Calculated properties

## GeS2 (amorphous), one Cl2 molecule, at one cell's bottleneck, in a ring of 9 Ge and 9 S atoms, centred 2.16 Å from the nearest atom of the undisturbed glass, closest contact Cl to S 3.08 Å
rev-vdW-DF2 on r2SCAN+rVV10 geometries results
remark: not checked against measurements; a learned potential made the glass; for the intact gas, which may also react with the glass; one of the path's saddles is unconfirmed, so the barrier may be too low
overall permeation barrier along the optimal minimum-energy path (MEP) through the glass, referenced to the isolated gas species: 0.16 eV
diffusion energy barrier ΔE_diff (top of the easiest pathway through the glass, with the lowest-energy site as zero): 0.97 eV

## GeSe (amorphous), one Ar atom
PBE0-D3(BJ) on r2SCAN+rVV10 geometries results
remark: not checked against measurements; a learned potential made the glass; in some cells the top is approximate, as no saddle converged, or what the saddle joins is unconfirmed, or the barrier is only a lower bound for its path, or a lower path may be missing
median permeation activation energy EP (5 cells, maximum along the most favorable pathway through the glass, measured from the free gas): 1.50 eV
overall diffusion barrier along the optimal minimum-energy path (MEP) through the glass, referenced to the lowest-energy site (5-cell median): 1.46 eV

## amorphous Na2Si2O5, one H2O molecule
r2SCAN+rVV10 results
remark: not checked against measurements; a learned potential made the glass; for the intact gas, which may also react with the glass; in some cells one of the path's saddles is unconfirmed, so the barrier may be too low, or a lower path may be missing
median permeation activation energy EP (5 cells, maximum along the most favorable pathway through the glass, measured from the free gas): 0.14 eV
permeation barrier including zero-point energy, from the gas phase to the top of the easiest path through the glass (median over 5 cells): 0.23 eV
overall diffusion barrier along the optimal minimum-energy path (MEP) through the glass, referenced to the lowest-energy site (5-cell median): 1.35 eV
E_top − E_site for diffusion, ZPE included (highest point of the easiest path through the glass above the lowest-energy site, 5-cell median): 1.37 eV

## amorphous La2Si2O7, one Kr atom, at one cell's bottleneck, centred 1.67 Å from the nearest atom of the undisturbed glass, closest contact Kr to O 2.85 Å
r2SCAN+rVV10 results
remark: not checked against measurements; a learned potential made the glass; bonds of the glass change; a lower path may be missing; the top is approximate, as no saddle converged
overall permeation barrier along the optimal minimum-energy path (MEP) through the glass, referenced to the isolated gas species: 3.20 eV
diffusion energy barrier ΔE_diff (top of the easiest pathway through the glass, with the lowest-energy site as zero): 2.11 eV
ZPE correction to the permeation barrier: 0.02 eV

## GeSe2 (amorphous), one He atom, at one cell's bottleneck, centred 2.21 Å from the nearest atom of the undisturbed glass, closest contact He to Se 2.81 Å
rev-vdW-DF2 on r2SCAN+rVV10 geometries results
remark: not checked against measurements; a learned potential made the glass
overall permeation barrier along the optimal minimum-energy path (MEP) through the glass, referenced to the isolated gas species: 0.35 eV
diffusion energy barrier ΔE_diff (top of the easiest pathway through the glass, with the lowest-energy site as zero): 0.39 eV

## porous methylated silica glass (SiCOH) containing two CH3 groups per three Si (modeled by Si27C18O45H54), one NO molecule, at one cell's bottleneck, centred 2.66 Å from the nearest atom of the undisturbed glass, closest contact N to H 2.71 Å
PBE0-D3(BJ) on r2SCAN+rVV10 geometries results
remark: not checked against measurements; the glass is a bond-switching model; the search can miss sites where the gas takes an electron or reacts; the top is approximate, as no saddle converged
overall permeation barrier along the optimal minimum-energy path (MEP) through the glass, referenced to the isolated gas species: -0.18 eV
diffusion energy barrier ΔE_diff (top of the easiest pathway through the glass, with the lowest-energy site as zero): 0.03 eV

## CaMgSi2O6 (amorphous), one He atom, at one cell's bottleneck, centred 1.92 Å from the nearest atom of the undisturbed glass, closest contact He to Ca 2.14 Å
r2SCAN+rVV10 results
remark: not checked against measurements; a learned potential made the glass; bonds of the glass change; what the saddle joins is unconfirmed; the barrier is only a lower bound for its path
overall permeation barrier along the optimal minimum-energy path (MEP) through the glass, referenced to the isolated gas species: 0.87 eV
diffusion energy barrier ΔE_diff (top of the easiest pathway through the glass, with the lowest-energy site as zero): 0.80 eV
ZPE correction to the permeation barrier: 0.06 eV

## amorphous Ga2O3, one N2 molecule, at one cell's bottleneck, in a ring of 6 Ga and 6 O atoms, centred 1.16 Å from the nearest atom of the undisturbed glass, closest contact N to O 2.31 Å
PBE0-D3(BJ) on r2SCAN+rVV10 geometries results
remark: not checked against measurements; a learned potential made the glass; bonds of the glass change; for the intact gas, which may also react with the glass; a lower path may be missing
overall permeation barrier along the optimal minimum-energy path (MEP) through the glass, referenced to the isolated gas species: 4.95 eV
diffusion energy barrier ΔE_diff (top of the easiest pathway through the glass, with the lowest-energy site as zero): 3.88 eV